bare TiN(100) versus amorphous Si3N4 with 4.3 NH2 and 4.3 NH per nm², initial uptake of tricarbonyl(trimethylenemethane)ruthenium after the inhibitor CF3COOH (100 Pa; a full layer wherever it stays), precursor at 10 Pa; transition-state theory on rev-vdW-DF2//r2SCAN+rVV10 (no better than guessing on published processes) (remark: this method missed its lab check on sticking probabilities; first steps on ideal surfaces, not a film's selectivity; one patch of a glass that a learned potential made; the slab has a lower form; this approach missed its lab check on selectivity; uptake on Si3N4 is rough; uptake on TiN(100) may be too low); log10 of the uptake rate on TiN(100) over that on Si3N4 (150 °C) -56.0; log10 of the uptake rate on TiN(100) over that on Si3N4 (250 °C) -45.7; log10 of the uptake rate on TiN(100) over that on Si3N4 (350 °C) -38.7